DFT results

Mo1 S2 Se2 Ta1 [P-6m2], I_Se center, 1 out of 8
functional: PBE+D3(BJ)
density of states N(E) averaged over approximately EF ± 0.4 eV: 0.303 states/eV per atom

IrSeTe [R3], neutral Se vacancy (site 2 of 2), 24-atom cell
functional: vdW-DF-C09
density of states N(E) averaged over approximately EF ± 0.4 eV: 0.567 states/eV per atom

Hf1 N4 Ti2 Zr1 [C2/m]
functional: r2SCAN+SOC
density of states N(E) averaged over approximately EF ± 0.4 eV: 0.392 states/eV per atom

Co2 Ni9 Pt1 [P-3m1]
functional: PW91
density of states N(E) averaged over approximately EF ± 0.4 eV: 1.421 states/eV per atom
spin polarization around the Fermi energy: -67.25 %
maximum site-projected spin moment: 1.857 μB